| compound | symmetry | case | functional | result | experimental value |
|---|---|---|---|---|---|
| Hg3In3As2PSe3 | Cm | +3% biaxial strain in the (010) plane | PET-MAD-S 1.6 (machine-learned potential) | E(ε) − E(0) 15.44 meV per atom; avg. in-plane stress (+ = tension) 2.816 GPa | - |
| AgNiCaSi2 | I-4m2, no. 119 | - | DFT (LDA) | volume 16.3 Å³ per atom | - |
| W | Im-3m | - | DFT (PBEsol) | electron-phonon coupling parameter 0.300; electronic mean free path at T = 300 K 17.25 nm | electron–phonon coupling constant = 0.29 (empirical value) |
| 1T-hafnium diselenide | - | biaxial ε_∥ = -0.75%, (0001) plane | r2SCAN+rVV10 | volume 24.9 Å³ per atom | - |